Simulation summary

Calculations on KGe2V3O9 (#194) with r²SCAN+U shifted to the HSE06 gap yield an onset of direct absorption at 1 per μm of 3.05 eV, a computed onset above band gap of 0.03 eV, an onset of direct absorption at 10 per μm of 3.07 eV, a direct absorption at 589 nm of 0.00 per μm and an efficiency of an ideal solar cell 0.5 μm thick by direct absorption of 3.9 %.
With HSE06, we obtain for Rb2SnSeS2 (C2/m) a computed least direct gap of 3.14 eV, a computed band gap with spin-orbit coupling of 3.00 eV and a computed least direct gap with spin-orbit coupling of 3.07 eV.
Calculations on Th2BaS5 (#14) with r²SCAN+rVV10 yield a bulk modulus of 71 GPa.
Calculations on MnSrTl2Cl6 (#148) with r²SCAN+U+rVV10 yield an electron mass (in the ab plane) of 1.2 m_e and an electron mass (along c) of 0.57 m_e.